DFT results

Within r2SCAN, Ce1 Hg1 La1 O2 [I4mm] is found to have an average volume per atom of 21.8 A^3/atom.
Ag4 Ba3 Ga2 [C2/m] was studied in r2SCAN, where its average volume per atom equals 29.7 A^3/atom.
Within r2SCAN, B2 Ga3 Ir6 Sn2 [P-62m] is found to have an average volume per atom of 15.1 A^3/atom.
Within r2SCAN, Ba3NpTi2O9 [P-3m1] is found to have an average volume per atom of 14.1 A^3/atom.
Ti3Zn2Al2 [Cmmm] was studied in r2SCAN, where its average volume per atom equals 15.5 A^3/atom.
Mn1 P3 Rh4 Y2 [P-4m2] was studied in r2SCAN, where its average volume per atom equals 16.1 A^3/atom.
Cr1 Nb1 S1 Se4 [P21/m] was studied in r2SCAN+rVV10, where its average volume per atom equals 21.0 A^3/atom.
U2N3H [C2/m] was studied in r2SCAN, where its average volume per atom equals 12.5 A^3/atom.
Within r2SCAN+U+rVV10, TlSrMnBr5 [C2/c] is found to have an average volume per atom of 35.9 A^3/atom.
Cr1 Cu1 Ti2 [P4/mmm] was studied in r2SCAN, where its average volume per atom equals 14.5 A^3/atom.
Within r2SCAN, Mg1 Pd8 Sr3 [R3m] is found to have an average volume per atom of 19.4 A^3/atom.
Within r2SCAN, Co1 Fe4 Pt1 Si2 [P-4m2] is found to have an average volume per atom of 11.7 A^3/atom.